Computed values

1. shorted Hf0.5Zr0.5O2 FeCAP (Pca21 phase, (001) orientation) with RuAl(110) on both sides, 8 cation planes thick, ordered alloy, CsCl-type RuAl strained to fit the film, abrupt single-domain model, polarization counted from cubic fluorite, with 1 O removed for each outermost cation at its top interface, polarized toward the top interface, at the interface that the polarization points away from: r2SCAN+rVV10 (remark: not checked against measurements) 2D density of Zr(film)···Al(electrode) close contacts 3.8 per nm², minimum d(Zr–Al) across the interface (film Zr, electrode Al) 2.92 Å, average Zr(film)–Al(electrode) bond length 3.15 Å, 2D density of Hf(film)···Al(electrode) close contacts 5.0 per nm², minimum d(Hf–Al) across the interface (film Hf, electrode Al) 3.06 Å, average Hf(film)–Al(electrode) bond length 3.22 Å